With vdW-DF, we obtain for a (111)-oriented Ag3Zn surface (Pm-3m) (4.6 Å slab) a surface energy of 0.8 J m⁻². Calculations on a (11-20)-oriented NiAl2 surface (P-3m1) (11.1 Å slab) with DFT-PBEsol yield a surface energy of 1.6 J m⁻². Calculations on a (010)-oriented Al3PAs2 surface (Imm2) (6.0 Å slab) with DFT-PBE yield a surface energy of 0.8 J m⁻². Calculations on a (111)-oriented Al3Ag surface (Pm-3m) (4.7 Å slab) with PBE+D3 (remark: doubtful: it includes the strain energy of another functional's geometry) yield a surface energy of 1.0 J m⁻². With PET-OMat-S (machine-learned potential), we obtain for a (11-20)-oriented PdNi2 surface (P-3m1) (4.0 Å slab) a surface energy of 1.9 J m⁻². Calculations on a (110)-oriented rock-salt LaSb surface (11.4 Å slab) with MACE-MPA-0 (machine-learned potential) yield a surface energy of 0.9 J m⁻². With r2SCAN+rVV10, we obtain for the (010) surface of NbWSi4 (Cmmm) (16.1 Å film) (remark: doubtful: it includes the strain energy of another functional's geometry) a surface energy of 2.4 J m⁻². Calculations on the (101) surface of RhPb2 (I4/mcm) (11.0 Å film) with WC (remark: doubtful: it includes the strain energy of another functional's geometry) yield a surface energy of 0.7 J m⁻². With SevenNet-0 (machine-learned potential), we obtain for a (10-10)-oriented hcp Co surface (P63/mmc) (12.8 Å slab) a surface energy of 2.0 J m⁻². When Co (β (HCP), P63/mmc) is measured, the mean surface energy is 2.1 J/m². With WC, we obtain for a (100)-oriented ordered In0.8Ga0.2Bi surface (I-4m2) (9.6 Å slab) (remark: doubtful: it includes the strain energy of another functional's geometry) a surface energy of 0.3 J m⁻². With DFT (LDA), we obtain for the (11-20) surface of InGaZnO4 (R3m) (4.9 Å film) a surface energy of 1.4 J m⁻². With CHGNet 0.3.0+D3(BJ) (machine-learned potential), we obtain for a (001)-oriented AlTaO4 surface (P2/c) (7.3 Å slab) a surface energy of 1.5 J m⁻². Calculations on a (100)-oriented Ga2AlAs2Sb surface (I-4m2) (8.4 Å slab) with DFT (r2SCAN) (remark: doubtful: it includes the strain energy of another functional's geometry) yield a surface energy of 0.7 J m⁻². Calculations on the (110) surface of NbN (I41md) (17.5 Å film) with MACE-MPA-0+D3(BJ) (machine-learned potential) yield a surface energy of 3.3 J m⁻². With DFT-PBEsol, we obtain for a (10-10)-oriented Nb2CN surface (R-3m) (3.6 Å slab) a surface energy of 2.6 J m⁻². With DFT-PBE, we obtain for a (010)-oriented TiW surface (Cmmm) (11.4 Å slab) a surface energy of 2.4 J m⁻². With DFT (r2SCAN), we obtain for a (001)-oriented cubic ScN surface (4.5 Å slab) (remark: doubtful: it includes the strain energy of another functional's geometry) a surface energy of 1.3 J m⁻². With DFT-PBE, we obtain for a (0001)-oriented D019 Ti3In surface (4.7 Å slab) (remark: doubtful: it includes the strain energy of another functional's geometry) a surface energy of 1.6 J m⁻². With DFT-PBEsol, we obtain for a (0001)-oriented corundum-type Ti2O3 surface (9.3 Å slab) a surface energy of 1.8 J m⁻². Calculations on a (001)-oriented tetragonal CuZr2 surface (11.0 Å slab) with DFT (LDA) (remark: doubtful: it includes the strain energy of another functional's geometry) yield a surface energy of 2.4 J m⁻². Calculations on a (001)-oriented rock-salt LiCl surface (Fm-3m) (12.7 Å slab) with PBE+D3(BJ) yield a surface energy of 0.4 J m⁻². With DFT-PBE, we obtain for a (110)-oriented thortveitite-type Cd2As2O7 surface (C2/m) (11.1 Å slab) a surface energy of 0.3 J m⁻². Calculations on a (100)-oriented KAlF4 surface (I-4m2) (11.0 Å slab) with SevenNet-l3i5+D3(BJ) (machine-learned potential) yield a surface energy of 0.3 J m⁻². Calculations on a (100)-oriented ordered Cd0.8Hg0.2Te surface (Imm2) (6.9 Å slab) with PET-OMat-S (machine-learned potential) yield a surface energy of 0.2 J m⁻².